First-principles data

formula, symmetry, case, theory, result
PdAlTe4, C2/m, -2.4% (001) biaxial strain, optB88-vdW, D(E) averaged from about 0.2 eV below to about 0.2 eV above EF 0.462 states/eV per atom; E_strained − E_unstrained 7.965 meV/atom; mean in-plane stress σ∥ (positive = tensile) -2.051 GPa
Bi2SO6, Ccce, -, GW (G₀W₀@HSE06), calculated Eg^dir 4.127 eV